Simulation summary

With DFT (r2SCAN), we obtain for TlMgSb (P4/nmm) a calculated direct band gap of 1.145 eV. Calculations on Ca3SbBrCl2 (P4/mmm) with WC yield a directionally averaged hole effective mass (harmonic mean) of 0.332 m0. With LDA (VWN), we obtain for GaFe$_{3}$ (Immm) a mean density of states in a window of roughly ±0.2 eV centred on E$_{F}$ of 0.826 states/eV per atom, an average electron speed at the Fermi level of 2.791 10⁵ m/s, a spin polarization ratio near the Fermi energy of -27.08 % and a largest single-site spin moment (m$_{max}$) of 2.270 μ_B. Experiment gives GaFe3 (Fm-3m) an ordered moment of 1.5 μB (for Fe, 298 K, site A). With HSE06+D3(BJ), we obtain for NS$_{2}$O (P-1) a calculated band gap of 2.94 eV. With DFT-PBEsol, we obtain for SnCu$_{4}$Sc (F-43m) a volume per atom of 14.3 Å^3/atom. Calculations on RuWHfC (P-6m2) with OFR2 yield a formation energy of -0.31 eV/atom. With PET-OMAD-S (machine-learned potential), we obtain for SnPb$_{3}$STe$_{3}$ (R3m) (+2% uniaxial strain along [0001]) a volume per atom of 30.9 Å^3/atom. With DFT (LDA), we obtain for AuCsC$_{2}$ (P4/mmm) a formation energy of 0.31 eV/atom.